Calculated properties

Calculations on Sn_Co in CaF2-type cobalt disilicide with PBEsol (remark: not checked against measurements) yield a change in defect formation energy at -1.5% volumetric strain under hydrostatic deformation of 366 meV, a change in defect formation energy at +1.5% volumetric strain under hydrostatic deformation of -356 meV, a change in defect formation energy at -2% biaxial strain in the (001) plane of 362 meV, a change in defect formation energy at +2% biaxial strain in the (001) plane of -403 meV, a formation energy change ΔE_form (uniaxial stress ∥ [100], -1% strain) of 55 meV and a formation energy change ΔE_form (uniaxial stress ∥ [100], +1% strain) of -60 meV.